Calculated properties

- Ti4Mo3Pt in Pmmm: MACE-MPA-0 (machine-learned potential) (remark: without LO-TO splitting) highest zone-center phonon 230 cm⁻¹
- D023 Pd3In, +1% axial strain in the [001] direction: HSE06 (remark: without LO-TO splitting) highest zone-center phonon 199 cm⁻¹
- AgSnBi in F-43m: PET-OMat-S (machine-learned potential) (remark: without LO-TO splitting) highest zone-center phonon 104 cm⁻¹
- NbVIr2O8 in Immm: r2SCAN (remark: without LO-TO splitting) highest zone-center phonon 796 cm⁻¹
- SbNO in I2_12_12_1: PBEsol (remark: without LO-TO splitting) highest zone-center phonon 827 cm⁻¹
- brownmillerite Sr2In2O5 in Ima2, -0.8% axial strain in the [100] direction: PBEsol (remark: without LO-TO splitting) highest zone-center phonon 659 cm⁻¹
- Cs2TiTeO6 in Fm-3m: PBEsol (remark: without LO-TO splitting) highest zone-center phonon 625 cm⁻¹
- zinc tin diarsenide in R3m: PBEsol (remark: without LO-TO splitting) highest zone-center phonon 240 cm⁻¹
- ordered Cd0.5Mg0.5Se0.25Te0.75 in P3m1, strained +1.5% in shear between [1-100] and [11-20]: r2SCAN (remark: without LO-TO splitting) highest zone-center phonon 274 cm⁻¹
- Sc2Te2S in R-3m: rVV10 (remark: without LO-TO splitting) highest zone-center phonon 256 cm⁻¹
- ordered Mg0.2Zn0.8S0.8Se0.2 in R3m: r2SCAN (remark: without LO-TO splitting) highest zone-center phonon 392 cm⁻¹
- Zn3Sn2Te5 in C2/m: PBEsol (remark: without LO-TO splitting) highest zone-center phonon 141 cm⁻¹
- TaMo6 in R-3m, -1% biaxial strain parallel to (0001): EAM (force field) (remark: without LO-TO splitting) highest zone-center phonon 254 cm⁻¹
- LuRhF6 in R-3: BLYP (remark: without LO-TO splitting) highest zone-center phonon 567 cm⁻¹
- elemental fluorine in P6_3/m, under 1 GPa pressure: CHGNet 0.3.0+D3(BJ) (machine-learned potential) (remark: doubtful: it relaxed to a cell whose proportions differ from the given one's by over 8%; without LO-TO splitting) highest zone-center phonon 1061 cm⁻¹
- Mg4Zn2S3Se3 in P3m1: r2SCAN (remark: without LO-TO splitting) highest zone-center phonon 388 cm⁻¹
- BeCdO2 in I-42d, under 3 GPa pressure: PBEsol+D3(BJ)-ATM (remark: without LO-TO splitting) highest zone-center phonon 741 cm⁻¹
- K4AgCl5 in R-3m: HSE06 (remark: without LO-TO splitting) highest zone-center phonon 204 cm⁻¹
- Sn2ZrS2Se4 in P-3m1: rVV10 (remark: without LO-TO splitting) highest zone-center phonon 291 cm⁻¹
- Pb2TiS3Se3 in P3m1, constrained to the Sn2TiS3Se3 lattice: r2SCAN+D3(BJ) (remark: without LO-TO splitting) highest zone-center phonon 315 cm⁻¹
- ordered W0.25Mo0.75Se2 in P-6m2, -0.75% axial strain in the [11-20] direction: GFN1-xTB (tight binding) (remark: doubtful: it relaxed to a cell whose proportions differ from the given one's by over 8%; without LO-TO splitting) highest zone-center phonon 303 cm⁻¹
- ordered Ta0.2Nb0.8 in R-3m, constrained to the TaMo4 lattice: r2SCAN (remark: without LO-TO splitting) highest zone-center phonon 236 cm⁻¹
- CaCu2SiTe4 in I-42m: LDA (remark: without LO-TO splitting) highest zone-center phonon 356 cm⁻¹
- AgNiP in P-6m2: GAM (remark: doubtful: it relaxed to a cell whose proportions differ from the given one's by over 8%; without LO-TO splitting) highest zone-center phonon 391 cm⁻¹
- RhPd2Sn in P4/mmm: HSE06 (remark: without LO-TO splitting) highest zone-center phonon 217 cm⁻¹
- HP-bismuth trioxide in P31c, -1.6% biaxial strain parallel to (10-10): r2SCAN (remark: without LO-TO splitting) highest zone-center phonon 566 cm⁻¹
- MgHgSe2 in P3m1: HSE06 (remark: without LO-TO splitting) highest zone-center phonon 296 cm⁻¹
- Sc2ZrIn in P4/mmm, -2% biaxial strain parallel to (001): LDA (remark: without LO-TO splitting) highest zone-center phonon 211 cm⁻¹
- rhodium monoarsenide in P6_3/mmc, constrained to the RhSb lattice: HSE06 (remark: without LO-TO splitting) highest zone-center phonon 177 cm⁻¹
- Si3CGe2 in I-4m2: r2SCAN (remark: without LO-TO splitting) highest zone-center phonon 588 cm⁻¹
- iron tetranitride in P-1: PET-OMat-S (machine-learned potential) (remark: without LO-TO splitting) highest zone-center phonon 1114 cm⁻¹
- Pt2Mo-type VNi2 in Immm, +0.8% biaxial strain parallel to (010): r2SCAN (remark: without LO-TO splitting) highest zone-center phonon 276 cm⁻¹